Rh (metallic rhodium) (space group Fm-3m, cubic), W impurity on the (111) surface, unreconstructed, with the B step (close-packed, with a triangular microfacet), on the vicinal (332) surface with terraces 12.3 Å wide, one W per 8.0 Å of step, with W as an adatom on the terrace, in an hcp hollow; GGA-PBEsol; magnetic moment of W 0.0 μB